First-principles data

tetragonal ZrOS in #129 by HSE06 => ΔEf -2.67 eV per atom